Calculated properties

- Ti2SeS (P-6m2): r2SCAN+D3(BJ)-ATM formation energy per atom -1.47 eV atom⁻¹
- Y2AgGa (P4/mmm): DFT-PBEsol a 3.491 Å, unit-cell parameter c 7.365 Å, crystal density 6.574 g/cc, mean nearest-neighbor separation 3.071 Å, smallest first-neighbour distance of silver 3.097 Å, longest Ag–X distance (X = first-shell neighbor) 3.097 Å
- Hg4SSeTe2 (R3m): MACE-MPA-0 (machine-learned potential) Voigt–Reuss–Hill shear modulus 14.42 GPa, VRH-averaged elastic modulus E 38.45 GPa, C11 62.24 GPa, C12 29.34 GPa, C13 23.28 GPa, C33 68.86 GPa
- V (Im-3m), +1.5% biaxial strain in the (110) plane, other dimensions held: EAM (force field) energy difference ΔE with respect to the unstrained lattice 6.595 meV per atom, average in-plane normal stress (+ tensile, − compressive) 4.909 GPa